Relaxed structures from a DFT study of interstitial Ni at the threading edge (a-type) dislocation in GaN (P63mc)

They can include metastable forms and reference structures, such as a clean host or a free molecule. Learned potentials proposed many of the starting structures, and made any amorphous part.

The defect in the dipole's cell (Ga340N340Ni, charge -1, net moment 1 μB), relaxed in r2SCAN:
681
Lattice="27.1054 0 -0.0001 1.511 27.6512 -0.0001 0 0 10.3674" pbc="T T T"
Ga 19.536 1.521 0.001
Ga 22.874 1.597 0.001
Ga 26.272 1.778 0.003
Ga 9.438 1.946 0
Ga 2.573 1.954 0.002
Ga 17.896 4.272 -0.001
Ga 21.169 4.27 0
Ga 4.13 4.747 0.003
Ga 7.876 4.75 0.002
Ga 19.529 7.007 -0.001
Ga 17.977 9.8 0
Ga 21.074 9.781 0
Ga 14.909 9.919 0
Ga 24.159 9.868 0.002
Ga 11.894 10.108 0.001
Ga 27.187 10.061 0.002
Ga 25.576 12.79 0
Ga 1.437 13.063 0.001
Ga 10.519 13.105 0
Ga 4.446 13.262 0.002
Ga 7.509 13.275 0.001
Ga 12.058 15.84 -0.001
Ga 26.977 15.776 0.002
Ga 2.892 15.971 0.004
Ga 5.962 16.048 0.004
Ga 9.033 16.001 0.003
Ga 1.291 18.686 0.005
Ga 10.591 18.735 0.002
Ga 4.383 18.793 0.005
Ga 7.495 18.809 0.004
Ga 18.321 20.994 0.006
Ga 23.567 21.203 0.007
Ga 12.244 21.45 -0.001
Ga 26.66 21.366 0.007
Ga 2.718 21.501 0.005
Ga 9.087 21.544 0.002
Ga 5.905 21.563 0.003
Ga 21.301 23.531 0.018
Ga 24.737 23.98 0.016
Ga 28.038 24.137 0.006
Ga 4.235 24.262 0.003
Ga 7.514 24.296 0.001
Ga 19.387 26.408 -0.001
Ga 22.758 26.46 0.001
Ga 26.194 26.706 0.007
Ga 12.556 26.84 -0.001
Ga 2.478 26.871 0.004
Ga 5.853 27.011 0.001
Ga 9.183 27.002 -0.001
N 17.979 9.808 1.945
N 21.077 9.785 1.945
N 14.906 9.934 1.947
N 24.166 9.873 1.946
N 11.878 10.124 1.946
N 27.206 10.069 1.946
N 3.035 10.381 1.927
N 8.943 10.405 1.927
N 5.989 10.647 1.904
N 19.521 12.563 1.932
N 22.566 12.601 1.934
N 16.494 12.684 1.939
N 25.573 12.797 1.941
N 13.5 12.89 1.943
N 1.431 13.073 1.94
N 10.527 13.118 1.939
N 4.434 13.291 1.933
N 7.523 13.304 1.933
N 21.027 15.311 1.907
N 18.027 15.409 1.926
N 24.011 15.507 1.931
N 15.062 15.655 1.937
N 26.971 15.792 1.943
N 12.071 15.86 1.941
N 2.884 15.99 1.943
N 9.047 16.019 1.942
N 5.964 16.062 1.943
N 19.552 18.093 1.898
N 22.466 18.171 1.899
N 16.651 18.407 1.92
N 25.372 18.515 1.94
N 13.651 18.603 1.939
N 1.294 18.7 1.947
N 10.601 18.748 1.945
N 4.385 18.801 1.949
N 7.501 18.817 1.948
N 18.471 21.123 1.941
N 19.536 1.514 1.968
N 16.209 1.565 1.966
N 22.876 1.576 1.968
N 12.831 1.734 1.964
N 26.274 1.747 1.968
N 2.579 1.929 1.969
N 9.432 1.925 1.968
N 6.007 2.099 1.975
N 17.894 4.264 1.962
N 21.173 4.26 1.962
N 24.481 4.343 1.963
N 14.602 4.354 1.962
N 0.742 4.512 1.966
N 11.255 4.523 1.965
N 4.178 4.72 1.974
N 7.828 4.725 1.974
N 19.53 7.005 1.955
N 22.735 7.036 1.955
N 16.332 7.06 1.955
N 13.129 7.193 1.957
N 25.956 7.157 1.957
N 2.094 7.374 1.955
N 9.899 7.399 1.955
N 5.212 7.799 1.954
N 6.781 7.803 1.955
N 23.536 21.202 1.958
N 15.412 21.291 1.951
N 12.268 21.447 1.951
N 26.636 21.361 1.962
N 2.711 21.496 1.957
N 9.095 21.541 1.954
N 5.906 21.558 1.956
N 21.097 23.632 2.01
N 17.491 23.865 1.955
N 24.645 23.929 1.984
N 14.112 24.061 1.956
N 28.013 24.107 1.967
N 4.227 24.242 1.963
N 10.797 24.217 1.959
N 7.514 24.281 1.961
N 19.369 26.429 1.971
N 22.75 26.453 1.974
N 15.946 26.62 1.962
N 26.187 26.661 1.971
N 2.476 26.838 1.967
N 12.555 26.814 1.963
N 5.849 26.985 1.968
N 9.187 26.978 1.966
Ga 19.875 19.94 2.396
Ga 22.137 20.015 2.424
Ga 17.868 0.639 2.59
Ga 21.213 0.657 2.594
Ga 14.486 0.806 2.591
Ga 24.61 0.84 2.599
Ga 0.909 1.02 2.598
Ga 11.095 0.999 2.593
Ga 4.322 1.185 2.594
Ga 7.69 1.179 2.592
Ga 16.233 3.414 2.592
Ga 19.532 3.362 2.594
Ga 22.841 3.421 2.594
Ga 12.896 3.573 2.593
Ga 26.197 3.58 2.596
Ga 2.493 3.766 2.6
Ga 9.51 3.765 2.597
Ga 6.004 3.975 2.599
Ga 17.918 6.108 2.593
Ga 21.141 6.102 2.593
Ga 14.697 6.198 2.592
Ga 24.376 6.184 2.594
Ga 0.531 6.346 2.594
Ga 11.458 6.363 2.592
Ga 3.818 6.54 2.596
Ga 8.18 6.549 2.595
Ga 19.523 8.845 2.594
Ga 16.407 8.903 2.595
Ga 22.649 8.876 2.595
Ga 13.326 9.037 2.596
Ga 25.753 8.995 2.597
Ga 1.695 9.199 2.599
Ga 10.291 9.231 2.598
Ga 4.608 9.555 2.593
Ga 7.376 9.564 2.592
Ga 17.98 11.643 2.591
Ga 21.055 11.618 2.59
Ga 24.123 11.709 2.593
Ga 14.94 11.778 2.593
Ga 27.14 11.913 2.594
Ga 11.939 11.976 2.593
Ga 3 12.202 2.595
Ga 8.967 12.227 2.594
Ga 5.982 12.402 2.595
Ga 19.509 14.386 2.58
Ga 22.565 14.424 2.583
Ga 16.485 14.52 2.588
Ga 25.566 14.634 2.591
Ga 13.507 14.741 2.589
Ga 1.429 14.905 2.595
Ga 10.516 14.951 2.593
Ga 4.44 15.095 2.597
Ga 7.498 15.109 2.596
Ga 21.033 17.114 2.559
Ga 18.033 17.237 2.569
Ga 23.994 17.336 2.579
Ga 15.097 17.504 2.582
Ga 26.936 17.631 2.593
Ga 12.089 17.699 2.59
Ga 2.862 17.813 2.597
Ga 9.037 17.843 2.594
Ga 5.947 17.884 2.596
Ga 16.891 20.225 2.6
Ga 25.128 20.331 2.608
Ga 13.799 20.436 2.59
Ga 1.153 20.525 2.598
Ga 4.323 20.629 2.596
Ga 7.498 20.646 2.594
Ga 10.661 20.579 2.592
Ga 19.152 22.881 2.55
Ga 22.977 22.952 2.605
Ga 15.738 23.104 2.576
Ga 26.378 23.174 2.597
Ga 2.598 23.324 2.595
Ga 12.416 23.276 2.586
Ga 5.879 23.391 2.593
Ga 9.141 23.374 2.59
Ga 21.063 25.516 2.59
Ga 17.609 25.692 2.584
Ga 24.517 25.748 2.602
Ga 14.207 25.889 2.588
Ga 27.922 25.932 2.598
Ga 4.19 26.078 2.594
Ga 7.516 26.121 2.592
Ga 10.84 26.055 2.59
N 17.921 6.114 4.547
N 21.135 6.109 4.547
N 14.719 6.2 4.546
N 24.352 6.188 4.547
N 0.449 6.336 4.543
N 11.539 6.352 4.543
N 3.56 6.499 4.524
N 8.439 6.507 4.524
N 19.52 8.838 4.539
N 16.408 8.892 4.538
N 22.644 8.867 4.539
N 13.342 9.023 4.538
N 25.737 8.981 4.538
N 1.656 9.178 4.535
N 10.331 9.209 4.535
N 4.534 9.54 4.505
N 7.449 9.549 4.505
N 17.969 11.625 4.53
N 21.055 11.6 4.53
N 24.133 11.687 4.532
N 14.933 11.763 4.534
N 27.146 11.896 4.535
N 11.934 11.957 4.536
N 2.995 12.196 4.526
N 8.971 12.22 4.526
N 5.982 12.366 4.515
N 19.498 14.353 4.514
N 22.582 14.388 4.517
N 16.481 14.509 4.525
N 25.576 14.619 4.531
N 13.499 14.721 4.533
N 1.436 14.894 4.534
N 10.508 14.939 4.533
N 4.446 15.078 4.531
N 7.49 15.092 4.531
N 21.042 17.029 4.478
N 18.063 17.233 4.497
N 23.975 17.324 4.515
N 15.116 17.49 4.527
N 26.921 17.62 4.537
N 12.094 17.687 4.536
N 2.858 17.804 4.54
N 9.034 17.833 4.538
N 5.944 17.876 4.539
N 20.221 19.865 4.469
N 21.801 19.907 4.48
N 17.068 20.219 4.536
N 13.858 20.43 4.543
N 4.307 20.631 4.549
N 7.497 20.647 4.547
N 10.678 20.576 4.545
N 19.201 22.924 4.531
N 15.762 23.117 4.543
N 12.425 23.287 4.549
N 17.861 0.675 4.56
N 21.214 0.69 4.563
N 14.483 0.835 4.556
N 24.607 0.866 4.561
N 0.906 1.046 4.561
N 11.094 1.025 4.557
N 4.326 1.217 4.564
N 7.684 1.21 4.563
N 16.231 3.435 4.554
N 19.531 3.382 4.555
N 22.84 3.442 4.556
N 12.901 3.59 4.554
N 26.188 3.598 4.556
N 2.479 3.779 4.563
N 9.522 3.778 4.562
N 6.004 4.035 4.575
N 24.966 20.32 4.558
N 28.206 20.523 4.552
N 22.908 22.977 4.572
N 26.348 23.184 4.56
N 2.587 23.337 4.556
N 5.876 23.403 4.553
N 9.142 23.384 4.551
N 21.053 25.571 4.572
N 17.611 25.724 4.553
N 24.503 25.772 4.566
N 14.208 25.913 4.553
N 27.915 25.956 4.56
N 4.191 26.103 4.559
N 7.515 26.14 4.556
N 10.836 26.078 4.556
Ga 4.884 7.719 5.09
Ga 7.11 7.723 5.089
Ga 19.633 18.103 5.133
Ga 18.815 21.09 5.135
Ga 19.534 1.534 5.185
Ga 16.207 1.589 5.184
Ga 22.873 1.599 5.187
Ga 12.835 1.754 5.183
Ga 26.265 1.767 5.187
Ga 2.569 1.949 5.186
Ga 9.438 1.943 5.184
Ga 6.006 2.129 5.182
Ga 17.894 4.277 5.183
Ga 21.17 4.273 5.184
Ga 14.608 4.367 5.181
Ga 24.472 4.359 5.183
Ga 0.718 4.523 5.181
Ga 11.276 4.532 5.179
Ga 4.129 4.745 5.187
Ga 7.876 4.749 5.186
Ga 19.528 7.008 5.183
Ga 22.721 7.04 5.183
Ga 16.343 7.062 5.182
Ga 13.175 7.192 5.18
Ga 25.91 7.158 5.182
Ga 1.945 7.365 5.183
Ga 10.048 7.388 5.181
Ga 17.976 9.802 5.184
Ga 21.074 9.78 5.184
Ga 14.912 9.927 5.184
Ga 24.16 9.866 5.186
Ga 11.896 10.112 5.185
Ga 27.187 10.061 5.186
Ga 3.009 10.382 5.182
Ga 8.968 10.404 5.181
Ga 5.988 10.571 5.171
Ga 19.516 12.551 5.181
Ga 22.573 12.586 5.183
Ga 16.491 12.68 5.181
Ga 25.576 12.789 5.184
Ga 13.495 12.876 5.182
Ga 1.436 13.066 5.185
Ga 10.521 13.108 5.184
Ga 4.446 13.265 5.186
Ga 7.51 13.277 5.185
Ga 21.03 15.28 5.176
Ga 18.042 15.417 5.172
Ga 24.003 15.503 5.179
Ga 15.063 15.643 5.178
Ga 12.068 15.846 5.184
Ga 26.972 15.781 5.185
Ga 2.889 15.975 5.189
Ga 5.962 16.05 5.188
Ga 9.038 16.003 5.187
Ga 22.394 18.165 5.17
Ga 16.706 18.39 5.179
Ga 25.325 18.494 5.192
Ga 13.678 18.587 5.182
Ga 1.272 18.688 5.191
Ga 10.608 18.736 5.186
Ga 4.376 18.794 5.19
Ga 7.499 18.809 5.188
Ga 23.215 21.144 5.181
Ga 15.533 21.275 5.169
Ga 26.529 21.347 5.186
Ga 12.311 21.441 5.18
Ga 2.674 21.496 5.187
Ga 9.106 21.54 5.184
Ga 5.897 21.56 5.186
Ga 21.049 23.682 5.189
Ga 17.522 23.871 5.17
Ga 24.591 23.925 5.188
Ga 14.134 24.068 5.177
Ga 27.985 24.116 5.188
Ga 10.805 24.227 5.182
Ga 4.218 24.254 5.186
Ga 7.513 24.291 5.184
Ga 19.363 26.464 5.187
Ga 22.739 26.48 5.194
Ga 15.952 26.642 5.183
Ga 26.169 26.678 5.191
Ga 12.56 26.833 5.183
Ga 2.466 26.858 5.188
Ga 5.849 27.005 5.185
Ga 9.184 26.997 5.183
N 19.556 18.088 7.039
N 18.525 21.104 7.034
N 12.831 1.733 7.149
N 17.894 4.263 7.145
N 21.172 4.258 7.146
N 24.48 4.342 7.147
N 14.602 4.353 7.146
N 0.741 4.511 7.149
N 11.255 4.523 7.149
N 19.53 7.004 7.139
N 22.735 7.035 7.139
N 16.332 7.06 7.139
N 13.129 7.193 7.14
N 25.956 7.157 7.141
N 2.094 7.374 7.139
N 9.898 7.399 7.138
N 5.212 7.799 7.137
N 6.781 7.803 7.138
N 17.979 9.808 7.129
N 21.077 9.785 7.129
N 14.907 9.934 7.13
N 24.166 9.873 7.13
N 11.878 10.124 7.13
N 27.205 10.07 7.129
N 3.034 10.382 7.11
N 8.943 10.405 7.11
N 5.988 10.647 7.087
N 19.521 12.563 7.117
N 22.567 12.601 7.119
N 16.495 12.685 7.12
N 25.571 12.8 7.125
N 13.5 12.891 7.126
N 1.43 13.074 7.123
N 10.527 13.118 7.123
N 4.434 13.291 7.116
N 7.522 13.305 7.116
N 21.027 15.309 7.099
N 18.03 15.413 7.101
N 24.004 15.515 7.114
N 15.063 15.656 7.12
N 26.969 15.794 7.125
N 12.072 15.86 7.125
N 2.882 15.99 7.126
N 9.047 16.02 7.125
N 5.964 16.063 7.126
N 22.447 18.198 7.091
N 16.657 18.404 7.111
N 25.362 18.512 7.125
N 13.654 18.602 7.123
N 1.288 18.699 7.131
N 10.602 18.748 7.128
N 4.383 18.801 7.132
N 7.501 18.817 7.131
N 23.457 21.172 7.1
N 15.422 21.294 7.107
N 12.272 21.447 7.127
N 26.617 21.36 7.127
N 2.704 21.495 7.136
N 9.096 21.541 7.134
N 5.904 21.558 7.137
N 17.478 23.859 7.131
N 24.634 23.916 7.14
N 14.109 24.06 7.136
N 28.009 24.104 7.144
N 4.226 24.241 7.144
N 10.796 24.217 7.141
N 7.513 24.28 7.144
N 15.945 26.619 7.148
N 2.474 26.837 7.149
N 12.555 26.814 7.145
N 9.186 26.977 7.149
N 19.535 1.511 7.151
N 16.21 1.565 7.151
N 22.873 1.572 7.153
N 26.272 1.744 7.15
N 2.578 1.928 7.153
N 9.432 1.925 7.151
N 6.007 2.098 7.158
N 4.177 4.719 7.158
N 7.828 4.724 7.157
N 21.045 23.602 7.164
N 19.364 26.425 7.161
N 22.741 26.44 7.165
N 26.182 26.654 7.152
N 5.849 26.985 7.151
Ga 21.024 17.113 7.747
Ga 16.898 20.237 7.744
Ga 17.869 0.634 7.78
Ga 21.209 0.648 7.781
Ga 14.487 0.804 7.776
Ga 24.609 0.836 7.78
Ga 0.908 1.019 7.78
Ga 11.095 0.999 7.777
Ga 4.322 1.185 7.776
Ga 7.69 1.179 7.775
Ga 16.234 3.413 7.777
Ga 19.532 3.359 7.778
Ga 22.839 3.418 7.778
Ga 12.896 3.572 7.777
Ga 26.197 3.579 7.779
Ga 2.493 3.766 7.783
Ga 9.51 3.765 7.781
Ga 6.004 3.975 7.782
Ga 17.918 6.107 7.777
Ga 21.141 6.101 7.777
Ga 14.697 6.198 7.776
Ga 24.376 6.183 7.777
Ga 0.53 6.346 7.777
Ga 11.458 6.363 7.776
Ga 3.818 6.54 7.779
Ga 8.18 6.549 7.778
Ga 19.523 8.845 7.777
Ga 16.407 8.902 7.778
Ga 22.649 8.875 7.779
Ga 13.326 9.037 7.779
Ga 25.752 8.994 7.781
Ga 1.694 9.2 7.783
Ga 10.291 9.231 7.781
Ga 4.608 9.555 7.776
Ga 7.376 9.564 7.776
Ga 17.979 11.643 7.775
Ga 21.055 11.618 7.774
Ga 24.123 11.709 7.778
Ga 14.94 11.779 7.775
Ga 27.138 11.915 7.778
Ga 11.939 11.976 7.776
Ga 2.999 12.202 7.779
Ga 8.967 12.227 7.778
Ga 5.982 12.402 7.779
Ga 19.505 14.385 7.767
Ga 22.566 14.423 7.772
Ga 16.487 14.521 7.768
Ga 25.562 14.639 7.775
Ga 13.508 14.74 7.772
Ga 1.427 14.906 7.778
Ga 10.516 14.951 7.776
Ga 4.439 15.095 7.781
Ga 7.498 15.109 7.78
Ga 18.04 17.235 7.763
Ga 23.981 17.343 7.777
Ga 15.097 17.503 7.769
Ga 26.93 17.631 7.781
Ga 12.089 17.7 7.774
Ga 2.859 17.813 7.781
Ga 9.037 17.844 7.778
Ga 5.946 17.884 7.779
Ga 19.776 19.868 7.76
Ga 22.137 20.001 7.821
Ga 25.11 20.336 7.767
Ga 13.803 20.439 7.761
Ga 1.145 20.526 7.772
Ga 4.32 20.629 7.775
Ga 7.497 20.646 7.774
Ga 10.662 20.579 7.77
Ga 19.099 22.831 7.768
Ga 22.998 22.936 7.796
Ga 15.727 23.101 7.761
Ga 26.38 23.173 7.773
Ga 2.598 23.323 7.774
Ga 12.413 23.275 7.767
Ga 5.878 23.39 7.774
Ga 9.14 23.374 7.772
Ga 21.052 25.482 7.79
Ga 17.607 25.681 7.771
Ga 24.517 25.736 7.781
Ga 14.205 25.888 7.77
Ga 27.922 25.93 7.778
Ga 4.19 26.078 7.776
Ga 7.516 26.121 7.774
Ga 10.839 26.055 7.772
N 19.471 19.738 9.621
N 17.87 0.641 9.749
N 21.216 0.678 9.747
N 14.487 0.828 9.74
N 24.618 0.886 9.741
N 11.093 1.029 9.741
N 0.912 1.056 9.743
N 4.328 1.222 9.747
N 7.684 1.214 9.746
N 16.235 3.425 9.739
N 19.531 3.373 9.74
N 22.839 3.441 9.739
N 12.903 3.587 9.738
N 26.191 3.606 9.739
N 2.481 3.784 9.746
N 9.522 3.779 9.745
N 17.922 6.11 9.731
N 21.134 6.107 9.731
N 14.721 6.196 9.73
N 24.352 6.188 9.73
N 0.449 6.34 9.727
N 11.54 6.349 9.726
N 3.56 6.5 9.707
N 8.439 6.507 9.707
N 19.521 8.837 9.722
N 16.409 8.889 9.722
N 22.643 8.868 9.722
N 13.34 9.017 9.721
N 25.736 8.982 9.722
N 1.655 9.179 9.718
N 10.329 9.206 9.718
N 4.535 9.539 9.688
N 7.449 9.547 9.688
N 17.97 11.623 9.714
N 21.057 11.602 9.714
N 14.925 11.749 9.717
N 24.131 11.691 9.716
N 27.145 11.895 9.719
N 11.928 11.95 9.719
N 2.996 12.193 9.71
N 8.969 12.217 9.71
N 5.982 12.364 9.698
N 19.499 14.358 9.7
N 22.579 14.401 9.703
N 16.455 14.476 9.705
N 25.576 14.619 9.714
N 13.482 14.707 9.716
N 1.44 14.888 9.717
N 10.5 14.933 9.716
N 4.447 15.074 9.714
N 7.488 15.088 9.714
N 21.03 17.083 9.667
N 17.983 17.158 9.686
N 23.986 17.331 9.704
N 15.054 17.457 9.709
N 26.945 17.608 9.721
N 12.065 17.678 9.718
N 2.87 17.797 9.722
N 9.023 17.829 9.721
N 5.945 17.872 9.722
N 22.28 20.03 9.741
N 16.716 20.181 9.686
N 25.199 20.328 9.715
N 13.735 20.426 9.715
N 1.183 20.521 9.727
N 4.331 20.628 9.728
N 7.491 20.645 9.727
N 10.636 20.574 9.724
N 18.972 22.715 9.696
N 23.217 23.019 9.736
N 15.695 23.118 9.732
N 26.449 23.202 9.74
N 2.621 23.343 9.737
N 12.399 23.293 9.733
N 5.884 23.405 9.735
N 9.136 23.388 9.734
N 17.612 25.691 9.739
N 24.55 25.809 9.746
N 14.2 25.922 9.735
N 27.936 25.973 9.743
N 4.199 26.11 9.742
N 7.516 26.145 9.739
N 10.832 26.085 9.739
N 6.004 4.037 9.758
Ni 20.72 21.253 9.81
N 21.089 25.48 9.767
Ga 4.884 7.719 10.274
Ga 7.11 7.723 10.273
Ga 19.54 18.051 10.348
Ga 22.406 18.235 10.347
Ga 16.636 18.357 10.342
Ga 16.215 1.574 10.366
Ga 12.838 1.751 10.366
Ga 6.007 2.132 10.366
Ga 14.611 4.361 10.364
Ga 24.471 4.359 10.366
Ga 0.72 4.527 10.364
Ga 11.277 4.53 10.362
Ga 22.721 7.04 10.366
Ga 16.344 7.059 10.365
Ga 13.176 7.188 10.364
Ga 25.909 7.159 10.365
Ga 1.945 7.366 10.366
Ga 10.048 7.386 10.365
Ga 3.009 10.38 10.366
Ga 8.967 10.402 10.365
Ga 5.988 10.57 10.354
Ga 19.518 12.553 10.364
Ga 22.57 12.595 10.366
Ga 16.482 12.661 10.366
Ga 13.489 12.867 10.365
Ga 21.029 15.311 10.351
Ga 18.011 15.376 10.361
Ga 24.006 15.516 10.363
Ga 15.045 15.623 10.36
Ga 25.357 18.499 10.365
Ga 13.64 18.583 10.362
Ga 15.347 21.291 10.366
Ga 17.482 23.837 10.356
Ga 14.103 24.084 10.362
Ga 10.792 24.236 10.366
Ga 15.955 26.632 10.364
